| formula | case | theory | remark | polar displacement of the metals along the armchair axis at s = 0.17 Å [Å] | polar displacement of the metals along the armchair axis at s = 0.37 Å [Å] | polar displacement of the metals along the armchair axis at s = 0.58 Å [Å] | polar displacement of the metals along the armchair axis at s = 0.88 Å [Å] | polar displacement of the metals along the armchair axis at s = 1.13 Å [Å] |
|---|---|---|---|---|---|---|---|---|
| monolayer GeSe (SnS type) | at -2% strain along the zigzag axis with the other axis held, uniform polarization reversal at fixed lattice, s is the path length over all atoms | r2SCAN+rVV10 | not checked against measurements | 0.50 | 0.36 | 0.20 | 0.02 | 0.00 |